PET-MAD-S 1.6 (machine-learned potential) gives Co3GePdSi3 (No. 146) (-1% biaxial strain in the (0001) plane) a strain energy Es of 1.968 meV atom⁻¹ and an average in-plane stress (tensile positive) of -2.619 GPa.
GGA-PBEsol predicts that CoRu (No. 156) (+1.6% uniaxial strain along [0001], other dimensions held) (remark: doubtful) has a strain energy Es of 4.479 meV atom⁻¹.
Stillinger-Weber (force field) predicts that cadmium sulfide (No. 186) (+3.6% shear strain between [11-20] and [1-100]) has a strain energy Es of 4.226 meV atom⁻¹ and a σ_shear of 1.503 GPa.
MACE-MPA-0+D3(BJ) (machine-learned potential) predicts that Cl5Cs3Zn (No. 140) (-3% uniaxial strain along [110]) has a strain energy Es of 1.558 meV atom⁻¹ and a stress along the uniaxial loading direction (positive for tension) of -0.495 GPa.
GGA-PBE predicts that KSScTe (No. 160) (-1.5% uniaxial strain along [11-20]) has a strain energy Es of 1.284 meV atom⁻¹ and a stress along the uniaxial loading direction (positive for tension) of -0.955 GPa.
TPSS predicts that ordered Cd0.5Hg0.5Te (No. 156) (-1% biaxial strain in the (0001) plane) has a strain energy Es of 1.479 meV atom⁻¹ and an average in-plane stress (tensile positive) of -0.664 GPa.
SevenNet-0 (machine-learned potential) predicts that hexagonal diamond silicon (+3.6% biaxial strain in the (0001) plane) has a strain energy Es of 27.74 meV atom⁻¹ and an average in-plane stress (tensile positive) of 5.646 GPa.
r²SCAN predicts that S8Sn3Zr (No. 166) (+0.75% biaxial strain in the (0001) plane) has a strain energy Es of 0.848 meV atom⁻¹ and an average in-plane stress (tensile positive) of 0.745 GPa.